Computed values

According to MACE-MPA-0 (machine-learned potential), Ir1 Mn6 Pt1 (space group P-6m2) has a bulk modulus of 103 GPa.
At the DFT (PBE) level, In2ScAlO6 (space group P4/mmm) (on the lattice of Bi2ScAlO6) shows a density of states within about 0.2 eV of the Fermi level of 0.417 states/eV per atom.
According to PET-OMat-S (machine-learned potential), Al3 Sn1 (space group Cmmm) has a formation energy of 0.15 eV/atom.
At the DFT (PBEsol) level, a sheet of Sn2AsPCl2 shows a formation energy of -0.35 eV/atom.
At the DFT (PBE) level, Hf1 O8 Ti1 V2 (space group Cmm2) (-1.2% strain applied along the [100] axis) shows a theoretical band gap of 0.00 eV.
According to WC, O3 Sr1 Zr1 (space group Cmcm) has a theoretical band gap of 3.46 eV.
At the DFT (PBE) level, Cd1 Te2 Zn1 (space group R3m) (biaxially strained by +0.75% in the (0001) plane) shows an energy relative to the unstrained cell of 0.669 meV/atom and a mean in-plane stress, positive in tension of 0.534 GPa.
According to DFT-LDA, Ga2 In3 N6 Sc1 (space group C2/m) has an electron effective mass of 0.14 m_e.